DFT results

compound  case  theory  remark  O K-edge absorption onset shift relative to the same atom without the defect [eV]  shift of the intensity-weighted mean energy of the O K-edge absorption vs. the same atom with the defect absent [eV]
low-density a-InGaZnO4 (ρ = 5.24 g/cm³)  O atom (of a hydroxyl; neighbours Ga at 1.88 Å (which has 4 O), In at 2.18 Å (6 O); H at 0.969 Å; 0.97 Å from the defect) at interstitial H (charge +1; as a hydroxyl; nearest metals Ga at 2.4 Å, In at 2.6 Å, Zn at 2.7 Å, Ga at 2.9 Å and Zn at 3.4 Å)  r²SCAN with half a core hole  such values missed their lab check; a learned potential made the glass  2.72  1.43
amorphous In-Ga oxide (In:Ga = 2:1)  O atom (neighbours In at 2.08 Å (which has 5 O), In at 2.10 Å (6 O), In at 2.24 Å (6 O); 2.49 Å from the defect) at an O vacancy (charge 0; the missing O was bonded to 4 In; nearest metals In at 1.9 Å, In at 2.1 Å, In at 2.2 Å, In at 2.6 Å and In at 3.6 Å)  r²SCAN with half a core hole  such values missed their lab check; a learned potential made the glass; it may ionize in a larger cell  -0.07  -0.02